First-principles data

With LDA, we obtain for VTaO4 (Cmmm) an enthalpy of formation of -3.10 eV atom⁻¹.
Calculations on AlBiPAs (P3m1) with PBEsol yield an enthalpy of formation of -0.07 eV atom⁻¹.
With LDA, we obtain for AgTe (F-43m) an enthalpy of formation of 0.13 eV atom⁻¹.
Calculations on Mn3MoGe4 (R3) with PBE (remark: doubtful: it includes the strain energy of another functional's geometry) yield an enthalpy of formation of -0.05 eV atom⁻¹.
Calculations on Dy10FeGa3 (P63/mmc) with PBE yield an enthalpy of formation of -0.29 eV atom⁻¹.
Calculations on KCuWN2 (P-4m2) with PET-OMat-S (machine-learned potential) yield an enthalpy of formation of 0.13 eV atom⁻¹.
With PBEsol, we obtain for PdPtF8 (C2) (remark: doubtful: it includes the strain energy of another functional's geometry) an enthalpy of formation of -1.20 eV atom⁻¹.
Calculations on NbTaHfC3 (P-3m1) (P-3m1 order with 33% unlike pairs) with PBEsol (remark: doubtful: it includes the strain energy of another functional's geometry) yield an enthalpy of formation of -0.79 eV atom⁻¹.